Calculated properties

According to RPBE//rev-vdW-DF2, an adlayer of atomic Cl on Ni/Si-terminated NiSi(111) (1.16 nm² cell) (remark: not checked against measurements; the surface itself rearranges) has a mean energy of formation per adsorbate from Cl2(g) at 11.2 per nm² of -1.07 eV.

At the r2SCAN+rVV10//rev-vdW-DF2 level, the OH adlayer on the Si-terminated C49-TiSi2(021) surface (a < c < b) (1.36 nm² surface supercell) (remark: not checked against measurements) shows an adlayer formation energy per adsorbate at 0.7/nm², with gaseous H2O and H2 as reference states of -1.47 eV, an adlayer formation energy per adsorbate at 2.2/nm², with gaseous H2O and H2 as reference states of -1.43 eV, an adlayer formation energy per adsorbate at 3.7/nm², with gaseous H2O and H2 as reference states of -1.37 eV, an adlayer formation energy per adsorbate at 5.9/nm², with gaseous H2O and H2 as reference states of -1.30 eV and an adlayer formation energy per adsorbate at 7.4/nm², with gaseous H2O and H2 as reference states of -1.27 eV.

According to optB88-vdW//rev-vdW-DF2, SiF overlayer on Mo(110) (1.12 nm² surface supercell) has an E_f/adsorbate (mean) at 0.9 per nm², gas references HF, SiH4 and H2 of -2.61 eV, an E_f/adsorbate (mean) at 3.6 per nm², gas references HF, SiH4 and H2 of -2.68 eV, an E_f/adsorbate (mean) at 7.1 per nm², gas references HF, SiH4 and H2 of -2.64 eV, an E_f/adsorbate (mean) at 8.9 per nm², gas references HF, SiH4 and H2 of -2.48 eV, an E_f/adsorbate (mean) at 10.7 per nm², gas references HF, SiH4 and H2 of -2.35 eV and an E_f/adsorbate (mean) at 12.5 per nm², gas references HF, SiH4 and H2 of -2.12 eV.

According to RPBE//rev-vdW-DF2, atomic silicon overlayer on the rhodium (111) surface (1.01 nm² surface supercell) has an adlayer formation energy per adsorbate at 1.0/nm², with gaseous SiH4 and H2 as reference states of -1.06 eV, an adlayer formation energy per adsorbate at 4.0/nm², with gaseous SiH4 and H2 as reference states of -1.01 eV, an adlayer formation energy per adsorbate at 6.0/nm², with gaseous SiH4 and H2 as reference states of -1.01 eV, an adlayer formation energy per adsorbate at 7.9/nm², with gaseous SiH4 and H2 as reference states of -0.98 eV, an adlayer formation energy per adsorbate at 9.9/nm², with gaseous SiH4 and H2 as reference states of -0.94 eV and an adlayer formation energy per adsorbate at 11.9/nm², with gaseous SiH4 and H2 as reference states of -0.84 eV.

According to r2SCAN+rVV10//rev-vdW-DF2, C2H5 overlayer on Ru(10-11) (0.93 nm² surface supercell) (remark: at best metastable in rev-vdW-DF2; a forced packing, past saturation) has an adlayer formation energy per adsorbate at 10.8/nm², with gaseous CH4 and H2 as reference states of 2.10 eV.

At the rev-vdW-DF2 level, an adsorbate layer of NH on NiAl(100) with Al termination (1.0 nm² surface supercell) (remark: not checked against measurements; the surface itself rearranges; lies above a mixture of thinner and denser layers in rev-vdW-DF2; may be far too high, as forms that rebuild the surface were set aside) shows an adlayer formation energy per adsorbate at 10.0/nm², with gaseous NH3 and H2 as reference states of -1.08 eV.

According to rev-vdW-DF2, CHC overlayer on Ir(211) (1.09 nm² surface supercell) (remark: at best metastable in rev-vdW-DF2) has an adlayer formation energy per adsorbate at 10.1/nm², with gaseous CH4 and H2 as reference states of 2.91 eV.

At the rev-vdW-DF2 level, an adlayer of atomic O on Si-terminated IrSi(011) (axes b < a < c) (1.57 nm² cell) (remark: not checked against measurements; the surface itself rearranges; lies above a mixture of thinner and denser layers in rev-vdW-DF2) shows a mean energy of formation per adsorbate from O2(g) at 5.1 per nm² of -2.45 eV.

According to r2SCAN+rVV10//rev-vdW-DF2, an adlayer of iPr-amd on Co/Si-terminated CoSi2(110) (1.62 nm² cell, iPr-amd: N,N'-diisopropylacetamidinate) (remark: not checked against measurements) has an E_f/adsorbate (mean) at 0.6 per nm², gas references CH4, NH3 and H2 of 5.77 eV, an E_f/adsorbate (mean) at 1.2 per nm², gas references CH4, NH3 and H2 of 5.82 eV and an E_f/adsorbate (mean) at 1.9 per nm², gas references CH4, NH3 and H2 of 6.20 eV.

According to RPBE//rev-vdW-DF2, the N(ads) layer on the Mo/Si-terminated (110) facet of tetragonal MoSi2 (1.25 nm² surface supercell) (remark: not checked against measurements; the surface itself rearranges; may be far too high, as forms that rebuild the surface were set aside) has a mean energy of formation per adsorbate from N2(g) at 12.0 per nm² of 0.04 eV, a mean energy of formation per adsorbate from N2(g) at 13.6 per nm² of 0.15 eV and a mean energy of formation per adsorbate from N2(g) at 16.8 per nm² of 0.47 eV.

At the r2SCAN+rVV10//rev-vdW-DF2 level, an adlayer of NH on N-terminated ε-TaN(10-11) (1.12 nm² cell) (remark: not checked against measurements; the surface itself rearranges; a forced packing, past saturation) shows an adlayer formation energy per adsorbate at 16.1/nm², with gaseous NH3 and H2 as reference states of 0.55 eV and an adlayer formation energy per adsorbate at 17.0/nm², with gaseous NH3 and H2 as reference states of 0.66 eV.

According to rev-vdW-DF2, a layer of adsorbed C5H5 on a W(110) slab (1.78 nm² surface supercell) (remark: not checked against measurements) has an adlayer formation energy per adsorbate at 3.9/nm², with gaseous CH4 and H2 as reference states of 4.06 eV.

According to rev-vdW-DF2, atomic O adlayer on Si-terminated NbSi2(10-12) (1.53 nm² surface supercell) (remark: not checked against measurements; the surface itself rearranges; at best metastable in rev-vdW-DF2; may be far too high, as forms that rebuild the surface were set aside) has a mean energy of formation per adsorbate from O2(g) at 21.5 per nm² of -3.55 eV.

At the optB88-vdW//rev-vdW-DF2 level, an adlayer of OH on Al-terminated γ-TiAl(110) (1.37 nm² cell) (remark: not checked against measurements; the surface itself rearranges) shows an adlayer formation energy per adsorbate at 15.3/nm², with gaseous H2O and H2 as reference states of -1.57 eV, an adlayer formation energy per adsorbate at 17.5/nm², with gaseous H2O and H2 as reference states of -1.52 eV and an adlayer formation energy per adsorbate at 18.3/nm², with gaseous H2O and H2 as reference states of -1.46 eV.

At the optB88-vdW//rev-vdW-DF2 level, atomic Mo adlayer on Si-terminated Mo3Si(110) (1.35 nm² surface supercell) (remark: not checked against measurements; at best metastable in rev-vdW-DF2) shows a ΔEf per adsorbate at 18.5 nm^-2 vs. Mo(s), mean of 0.47 eV.

At the r2SCAN+rVV10//rev-vdW-DF2 level, BH overlayer on Co(0001) (0.85 nm² surface supercell) (remark: not checked against measurements; lies above a mixture of thinner and denser layers in rev-vdW-DF2; its magnetic state may differ from rev-vdW-DF2's) shows an adlayer formation energy per adsorbate at 9.4/nm², with gaseous BH3 and H2 as reference states of -1.38 eV and an adlayer formation energy per adsorbate at 16.5/nm², with gaseous BH3 and H2 as reference states of -1.20 eV.

According to RPBE//rev-vdW-DF2, an atomic C adlayer on Mo/N-terminated β-Mo2N(001) (1.08 nm² surface supercell) (remark: not checked against measurements; the surface itself rearranges) has an adlayer formation energy per adsorbate at 6.5/nm², with gaseous CH4 and H2 as reference states of 1.40 eV and an adlayer formation energy per adsorbate at 7.4/nm², with gaseous CH4 and H2 as reference states of 1.49 eV.

At the RPBE//rev-vdW-DF2 level, CsCl-type RuSi(110) slab with Ru/Si termination and a SiH adsorbate layer (0.97 nm² surface supercell) (remark: not checked against measurements; the surface itself rearranges) shows an adlayer formation energy per adsorbate at 6.2/nm², with gaseous SiH4 and H2 as reference states of -0.32 eV, an adlayer formation energy per adsorbate at 10.3/nm², with gaseous SiH4 and H2 as reference states of -0.15 eV, an adlayer formation energy per adsorbate at 12.3/nm², with gaseous SiH4 and H2 as reference states of -0.02 eV, an adlayer formation energy per adsorbate at 14.4/nm², with gaseous SiH4 and H2 as reference states of 0.12 eV and an adlayer formation energy per adsorbate at 16.5/nm², with gaseous SiH4 and H2 as reference states of 0.30 eV.

At the rev-vdW-DF2 level, Rh adatom layer on RhAl(110) terminated by both Al and Rh atoms (1.01 nm² surface supercell) (remark: not checked against measurements) shows a ΔEf per adsorbate at 1.0 nm^-2 vs. Rh(s), mean of 1.04 eV and a ΔEf per adsorbate at 15.8 nm^-2 vs. Rh(s), mean of 0.24 eV.

At the rev-vdW-DF2 level, an adlayer of ScCp on Al/Sc-terminated Al3Sc(111) (2.03 nm² cell) (remark: not checked against measurements) shows a ΔEf per adsorbate at 3.4 nm^-2 vs. Sc(s), CH4(g), H2(g), mean of 3.58 eV, a ΔEf per adsorbate at 3.9 nm^-2 vs. Sc(s), CH4(g), H2(g), mean of 3.66 eV and a ΔEf per adsorbate at 4.4 nm^-2 vs. Sc(s), CH4(g), H2(g), mean of 3.74 eV.

According to optB88-vdW//rev-vdW-DF2, atomic boron overlayer on the nickel (111) surface (0.85 nm² surface supercell) (remark: not checked against measurements; the surface itself rearranges; lies above a mixture of thinner and denser layers in rev-vdW-DF2) has an adlayer formation energy per adsorbate at 4.7/nm², with gaseous BH3 and H2 as reference states of -1.16 eV.

At the RPBE//rev-vdW-DF2 level, Cp-covered Al-terminated Al3Ti(110) (1.87 nm² surface supercell) (remark: not checked against measurements) shows an adlayer formation energy per adsorbate at 3.7/nm², with gaseous CH4 and H2 as reference states of 6.97 eV, an adlayer formation energy per adsorbate at 4.3/nm², with gaseous CH4 and H2 as reference states of 7.06 eV and an adlayer formation energy per adsorbate at 5.4/nm², with gaseous CH4 and H2 as reference states of 7.66 eV.

According to r2SCAN+rVV10//rev-vdW-DF2, OH overlayer on Cu(111) (0.9 nm² surface supercell) has an adlayer formation energy per adsorbate at 1.1/nm², with gaseous H2O and H2 as reference states of -0.37 eV, an adlayer formation energy per adsorbate at 4.4/nm², with gaseous H2O and H2 as reference states of -0.26 eV, an adlayer formation energy per adsorbate at 6.7/nm², with gaseous H2O and H2 as reference states of -0.23 eV, an adlayer formation energy per adsorbate at 8.9/nm², with gaseous H2O and H2 as reference states of -0.20 eV, an adlayer formation energy per adsorbate at 13.3/nm², with gaseous H2O and H2 as reference states of 0.08 eV and an adlayer formation energy per adsorbate at 14.4/nm², with gaseous H2O and H2 as reference states of 0.20 eV.

According to optB88-vdW//rev-vdW-DF2, atomic Ru adlayer on Al-terminated RuAl(100) (1.07 nm² surface supercell) (remark: not checked against measurements) has a ΔEf per adsorbate at 0.9 nm^-2 vs. Ru(s), mean of 1.37 eV.